Computed values

At the ωB97M-V/C-PCM//B3LYP-D4 level, the aqueous cleavage of the Si-H bond of SiH(SiH3)2-H (a cluster model of silicon) by OH⁻ with N(CH3)4⁺ (3 more waters included explicitly, 1 mol dm⁻³ etchant with its components already associated, proceeds associatively) (remark: this method missed its lab check; in ωB97M-V/SMD it lies below a neighboring minimum, so is no barrier from that side) shows a Gibbs energy of the third transition state relative to the separated reactants (H transfer, 25 °C) of 43.9 kJ/mol. At the LC-ωPBE-D3(BJ)/SMD//B3LYP-D4 level, the aqueous cleavage of the Si-O bond of Si(OH)3-OC2H5 (a cluster model of deposited SiO2) by HF2⁻ (with 3 extra explicit water molecules and 1 M etchant, via an associative route) (remark: this method missed its lab check; in ωB97M-V/SMD it lies below a neighboring minimum, so is no barrier from that side) shows a Gibbs energy of the third transition state relative to the separated reactants (Si-O breaks, 25 °C) of 29.4 kJ/mol. At the LC-ωPBE-D3(BJ)/SMD//B3LYP-D4 level, the cleavage of the In–Sb bond by HCl in water for the In(OH)2(H2O)-SbH2 cluster model of InSb (route starting with metal binding of the new group, in 1 M pre-associated etchant with 3 extra explicit solvent waters) (remark: this method missed its lab check; the vibrations don't confirm a saddle; includes the metal's uptake of water; the metal may hold too few waters) shows a Gibbs energy of the third transition state relative to the separated reactants (In-Sb breaks, 25 °C) of 0.1 kJ/mol. At the DLPNO-CCSD(T)/CBS//B3LYP-D4 plus ωB97M-V/SMD solvation level, Si–Si bond breaking by F⁻ attack on SiH2(OH)-SiH3 in water (cluster model for Si) (with 3 extra explicit water molecules and 1 M etchant, via an associative route) (remark: this method missed its lab check; in ωB97M-V/SMD it lies below a neighboring minimum, so is no barrier from that side) shows a Gibbs energy of the third transition state relative to the separated reactants (H transfer, 25 °C) of 47.4 kJ/mol. At the LC-ωPBE-D3(BJ)/SMD//B3LYP-D4 level, the aqueous cleavage of the Si-O bond of Si(OH)2-O in the ring Si(OH)2O(Si(OH)2O)3 (a cluster model of SiO2) by HF2⁻ (with 3 extra explicit water molecules and 1 M etchant, via an associative route) (remark: this method missed its lab check; in ωB97M-V/SMD it lies below a neighboring minimum, so is no barrier from that side) shows a Gibbs energy of the third transition state relative to the separated reactants (H transfer, 25 °C) of 17.7 kJ/mol and a Gibbs energy of the fourth transition state relative to the separated reactants (Si-O breaks, 25 °C) of 18.6 kJ/mol. At the PBE0-D3(BJ)/SMD//B3LYP-D4 level, the rupture of the Si–N linkage upon NH2O⁻ attack on Si(OH)3–NHSiH3 (a molecular model of silicon nitride) in aqueous media (with 3 extra explicit water molecules and 1 M etchant, via an associative route) (remark: this method missed its lab check; in ωB97M-V/SMD it lies below a neighboring minimum, so is no barrier from that side) shows a Gibbs energy of the third transition state relative to the separated reactants (Si-N breaks and H transfer, 25 °C) of 31.9 kJ/mol. At the PBE0-D3(BJ)/SMD//B3LYP-D4 level, the aqueous cleavage of the Zn-O bond of Zn(OH)(H2O)2-OIn(OH)2(H2O) (a cluster model of an oxide of In, Ga, Zn or Sn, such as IGZO or ITO) by oxalic acid (with 3 extra explicit water molecules and 1 M etchant, route where the new group first attaches to the metal) (remark: this method missed its lab check; no saddle was found, so a constrained structure stands in for it; includes the metal's uptake of water; the metal may hold too few waters; forms with a further bridge, which can be much lower, were left out) shows a Gibbs energy of the third transition state relative to the separated reactants (Zn-O breaks, 25 °C) of -60.1 kJ/mol. According to ωB97M-V/C-PCM//B3LYP-D4, the aqueous cleavage of the Si-O bond of Si(CH=CH2)(OH)2-OSiH3 (a cluster model of a low-k film or a silane's monolayer) by H3PO4 (with 3 extra explicit water molecules and 1 M etchant, via an associative route) (remark: this method missed its lab check; in ωB97M-V/SMD it lies below a neighboring minimum, so is no barrier from that side) has a Gibbs energy of the third transition state relative to the separated reactants (Si-O breaks, 25 °C) of 59.9 kJ/mol. At the ωB97M-V/SMD//B3LYP-D4 level, the aqueous cleavage of the Sn-O bond of Sn(CH3)(OH)2-OSn(OH)2CH3 (a cluster model of a tin-oxo resist) by two HF (3 further explicit waters, etchant at 1 mol/L, its parts already together, a path on which the metal first binds the new group) (remark: this method missed its lab check; no saddle was found, so a constrained structure stands in for it; includes the metal's uptake of water; the metal may hold too few waters; forms with a further bridge, which can be much lower, were left out) shows a Gibbs energy of the third transition state relative to the separated reactants (Sn-F forms, 25 °C) of -20.1 kJ/mol. According to ωB97M-V/SMD//B3LYP-D4, the aqueous cleavage of the Si-O bond of Si(OH)2F-OSiH3 (a cluster model of SiO2) by HF with HCl (3 further explicit waters, etchant at 1 mol/L, its parts already together, associative path) (remark: this method missed its lab check; in ωB97M-V/SMD it lies below a neighboring minimum, so is no barrier from that side) has a Gibbs energy of the third transition state relative to the separated reactants (Si-O breaks, 25 °C) of 29.8 kJ/mol. According to DLPNO-CCSD(T)/CBS//B3LYP-D4 plus ωB97M-V/SMD solvation, the aqueous cleavage of the B-N bond of B(OH)2-NHBH2 (a cluster model of boron nitride) by acid hydrolysis with H3O⁺ (3 further explicit waters, etchant at 1 mol/L, associative path) (remark: this method missed its lab check; in ωB97M-V/SMD it lies below a neighboring minimum, so is no barrier from that side; probably too high, as the hydronium must stay beside the bond) has a Gibbs energy of the third transition state relative to the separated reactants (B-N breaks and H transfer, 25 °C) of 73.7 kJ/mol. At the LC-ωPBE-D3(BJ)/SMD//B3LYP-D4 level, acetic acid-induced Ga–P scission in Ga(OH)2(H2O)-PH2 (a cluster mimicking GaP) in aqueous medium (with 3 extra explicit water molecules and 1 M etchant, route where the new group first attaches to the metal) (remark: this method missed its lab check; in ωB97M-V/SMD it lies below a neighboring minimum, so is no barrier from that side; includes the metal's uptake of water; the metal may hold too few waters) shows a Gibbs energy of the third transition state relative to the separated reactants (Ga-P breaks, 25 °C) of -7.8 kJ/mol. According to LC-ωPBE-D3(BJ)/SMD//B3LYP-D4, the aqueous cleavage of the Si-N bond of Si(NH2)2(OH)-NHSiH3 (a cluster model of silicon nitride) by OH⁻ (3 further explicit waters, etchant at 1 mol/L, associative path) (remark: this method missed its lab check; in ωB97M-V/SMD it lies below a neighboring minimum, so is no barrier from that side) has a Gibbs energy of the third transition state relative to the separated reactants (Si-N breaks, 25 °C) of 59.2 kJ/mol. At the r2SCAN-D4/SMD//B3LYP-D4 level, the aqueous cleavage of the Si-O bond of SiF-O at a corner of the cage Si4O6, whose other corners bear H (a cluster model of SiO2) by H3PO4 (with 3 extra explicit water molecules and 1 M etchant, via an associative route) (remark: this method missed its lab check; in ωB97M-V/SMD it lies below a neighboring minimum, so is no barrier from that side) shows a Gibbs energy of the third transition state relative to the separated reactants (H transfer, 25 °C) of 10.7 kJ/mol. According to ωB97M-V/C-PCM//B3LYP-D4, the breaking of the germanium–germanium bond in GeH2(GeH3)-GeH3 (a molecular model of germanium) by the HF2⁻ anion with the NH4⁺ cation in water (direct reaction with 1 M pre-associated etchant without forming an adduct, 3 extra explicit solvent waters) (remark: this method missed its lab check; in ωB97M-V/SMD it lies below a neighboring minimum, so is no barrier from that side) has a Gibbs energy of the third transition state relative to the separated reactants (H transfer, 25 °C) of 158.9 kJ/mol. At the PBE0-D3(BJ)/SMD//B3LYP-D4 level, neutral aqueous hydrolysis of Si(OSiH3)2F–OSiH3 (a cluster mimicking SiO2) at the Si–O bond (associative route in pure H₂O, 3 explicit waters in addition to the reactants) (remark: this method missed its lab check; in ωB97M-V/SMD it lies below a neighboring minimum, so is no barrier from that side) shows a Gibbs energy of the third transition state relative to the separated reactants (H transfer, 25 °C) of 51.5 kJ/mol. At the ωB97M-V/C-PCM//B3LYP-D4 level, the aqueous cleavage of the Si-Si bond of Si(OH)-Si at a corner of a ten-atom cage cut from silicon and capped with H, as on a (111) face (a cluster model of silicon) by water (associative route in pure H₂O, 3 explicit waters in addition to the reactants) (remark: this method missed its lab check; in ωB97M-V/SMD it lies below a neighboring minimum, so is no barrier from that side) shows a Gibbs energy of the third transition state relative to the separated reactants (2 H transfers, 25 °C) of 110.4 kJ/mol. At the PBE0-D3(BJ)/SMD//B3LYP-D4 level, Si-Si bond cleavage by aqueous HF2⁻ at SiH2-SiH2 in the SiH2(SiH2)3 ring cluster model of amorphous silicon (with 3 extra explicit water molecules and 1 M etchant, via an associative route) (remark: this method missed its lab check; no saddle was found, so a constrained structure stands in for it) shows a Gibbs energy of the third transition state relative to the separated reactants (Si-F forms and 2 H transfers, 25 °C) of 49.5 kJ/mol. According to r2SCAN-D4/SMD//B3LYP-D4, aqueous-phase rupture of the Ge–O linkage in GeF3-OSiH3, a cluster mimicking the oxide on SiGe, by the HF2⁻ anion (with 3 extra explicit water molecules and 1 M etchant, via an associative route) (remark: this method missed its lab check; in ωB97M-V/SMD it lies below a neighboring minimum, so is no barrier from that side) has a Gibbs energy of the third transition state relative to the separated reactants (H transfer, 25 °C) of -103.1 kJ/mol. According to r2SCAN-D4/SMD//B3LYP-D4, the aqueous cleavage of the Nb-N bond of NbO(OH)2-NHNbO(OH)2 (a cluster model of the oxidised surface of a nitride of Nb) by H2O2 (keeping its O-O bond) (3 further explicit waters, etchant at 1 mol/L, a path on which the metal first binds the new group) (remark: this method missed its lab check; no saddle was found, so a constrained structure stands in for it; in ωB97M-V/SMD it lies below a neighboring minimum, so is no barrier from that side; includes the metal's uptake of water; the metal may hold too few waters; forms with a further bridge, which can be much lower, were left out) has a Gibbs energy of the third transition state relative to the separated reactants (Nb-N breaks, 25 °C) of -52.4 kJ/mol. According to LC-ωPBE-D3(BJ)/SMD//B3LYP-D4, the aqueous cleavage of the B-N bond of B(OH)2-NHBH2 (a cluster model of boron nitride) by HF (with 3 extra explicit water molecules and 1 M etchant, via an associative route) (remark: this method missed its lab check; in ωB97M-V/SMD it lies below a neighboring minimum, so is no barrier from that side) has a Gibbs energy of the third transition state relative to the separated reactants (B-N breaks, 25 °C) of 45.6 kJ/mol. According to ωB97M-V/SMD//B3LYP-D4, the aqueous cleavage of the Ge-Ge bond of GeH2(OH)-GeH3 (a cluster model of germanium) by F⁻ (3 further explicit waters, etchant at 1 mol/L, associative path) (remark: this method missed its lab check; no saddle was found, so a constrained structure stands in for it; in ωB97M-V/SMD it lies below a neighboring minimum, so is no barrier from that side) has a Gibbs energy of the third transition state relative to the separated reactants (Ge-O forms, 25 °C) of 109.3 kJ/mol. According to LC-ωPBE-D3(BJ)/SMD//B3LYP-D4, Si–O bond cleavage in SiF3-OSi(OH)F2 (a cluster model of SiO2) by F⁻ in aqueous solution (with 3 extra explicit water molecules and 1 M etchant, via an associative route) (remark: this method missed its lab check; in ωB97M-V/SMD it lies below a neighboring minimum, so is no barrier from that side) has a Gibbs energy of the third transition state relative to the separated reactants (H transfer, 25 °C) of -15.0 kJ/mol. At the ωB97M-V/SMD//B3LYP-D4 level, the cleavage of the Si–Ge bond by H3PO4 in water for the Si(GeH3)(OH)2-GeH3 cluster model of SiGe (with 3 extra explicit water molecules and 1 M etchant, via an associative route) (remark: this method missed its lab check; in ωB97M-V/SMD it lies below a neighboring minimum, so is no barrier from that side) shows a Gibbs energy of the third transition state relative to the separated reactants (H transfer, 25 °C) of 54.2 kJ/mol. According to LC-ωPBE-D3(BJ)/SMD//B3LYP-D4, H3O⁺-promoted hydrolysis of the Si–O bond of the SiGe oxide model cluster SiF3-OGe(OH)3 in water (with 3 extra explicit water molecules and 1 M etchant, via an associative route) (remark: this method missed its lab check; in ωB97M-V/SMD it lies below a neighboring minimum, so is no barrier from that side; probably too high, as the hydronium must stay beside the bond) has a Gibbs energy of the third transition state relative to the separated reactants (H transfer, 25 °C) of 48.6 kJ/mol. At the r2SCAN-D4/SMD//B3LYP-D4 level, the Si–O bond-breaking step in the wet etching of SiO2 (modeled by the Si(OH)3-OSiH3 cluster) by aqueous HF with HCl (3 more waters included explicitly, 1 mol dm⁻³ etchant with its components already associated, proceeds associatively) (remark: this method missed its lab check; in ωB97M-V/SMD it lies below a neighboring minimum, so is no barrier from that side) shows a Gibbs energy of the third transition state relative to the separated reactants (Si-O breaks, 25 °C) of 32.9 kJ/mol. According to ωB97M-V/C-PCM//B3LYP-D4, Si–Ge bond cleavage in Si(GeH3)F2-GeH3 (a cluster model of SiGe) by F⁻ in aqueous solution (with 3 extra explicit water molecules and 1 M etchant, via an associative route) (remark: this method missed its lab check; no saddle was found, so a constrained structure stands in for it; in ωB97M-V/SMD it lies below a neighboring minimum, so is no barrier from that side) has a Gibbs energy of the third transition state relative to the separated reactants (Si-O forms, 25 °C) of 16.3 kJ/mol. According to PBE0-D3(BJ)/SMD//B3LYP-D4, the cleavage of the Si–O bond by H2SO4 in water for the Si(OH)3-OSi(OH)3 cluster model of SiO2 (3 more waters included explicitly, 1 mol dm⁻³ etchant with its components already associated, proceeds associatively) (remark: this method missed its lab check; in ωB97M-V/SMD it lies below a neighboring minimum, so is no barrier from that side) has a Gibbs energy of the third transition state relative to the separated reactants (Si-O breaks, 25 °C) of 58.3 kJ/mol. According to ωB97M-V/C-PCM//B3LYP-D4, the aqueous cleavage of the Ge-Ge bond of Ge(SiH3)2(OH)-GeH3 (a cluster model of SiGe) by HF2⁻ (3 further explicit waters, etchant at 1 mol/L, direct path with no adduct) (remark: this method missed its lab check; in ωB97M-V/SMD it lies below a neighboring minimum, so is no barrier from that side) has a Gibbs energy of the third transition state relative to the separated reactants (H transfer, 25 °C) of 121.9 kJ/mol. According to LC-ωPBE-D3(BJ)/SMD//B3LYP-D4, the aqueous oxidation of the Si-P bond of SiH2(OH)-PH2 (a cluster model of phosphorus-doped silicon) by peracetic acid (3 further explicit waters, etchant at 1 mol/L, multistep oxidation) (remark: this method missed its lab check; no saddle was found, so a constrained structure stands in for it) has a Gibbs energy of the third transition state relative to the separated reactants (Si-O breaks and H transfer, 25 °C) of -279.2 kJ/mol. At the r2SCAN-D4/SMD//B3LYP-D4 level, the Si–N bond-breaking reaction of Si(OH)3-NHSiH3 (a cluster representing silicon nitride) with F⁻ and NH4⁺ in water (3 more waters included explicitly, 1 mol dm⁻³ etchant with its components already associated, proceeds associatively) (remark: this method missed its lab check; in ωB97M-V/SMD it lies below a neighboring minimum, so is no barrier from that side) shows a Gibbs energy of the third transition state relative to the separated reactants (Si-N breaks and H transfer, 25 °C) of 9.5 kJ/mol. At the PBE0-D3(BJ)/SMD//B3LYP-D4 level, the aqueous cleavage of the Si-N bond of Si(NH2)2-NH in the ring Si(NH2)2NH(SiH2NH)2 (a cluster model of silicon nitride) by OH⁻ (3 further explicit waters, etchant at 1 mol/L, associative path) (remark: this method missed its lab check; in ωB97M-V/SMD it lies below a neighboring minimum, so is no barrier from that side) shows a Gibbs energy of the third transition state relative to the separated reactants (H transfer, 25 °C) of 58.2 kJ/mol.